Calculations on a bilayer with MgBr2 on top of SnSe with r2SCAN+rVV10 with HSE06 band edges yield an electron barrier from the lower sheet into the upper of 0.976 eV.

With r2SCAN+rVV10 with HSE06 band edges, we obtain for a bilayer with CaI2 on top of MgAl2S4 an electron barrier from the lower sheet into the upper of 0.495 eV.

With r2SCAN+rVV10 with HSE06 band edges, we obtain for CaI2 on HfSSe an electron barrier from the lower sheet into the upper of 2.36 eV.

Calculations on a bilayer with arsenene on top of Bi2Te2Se with r2SCAN+rVV10 with HSE06 band edges yield an electron barrier from the lower sheet into the upper of 1.39 eV.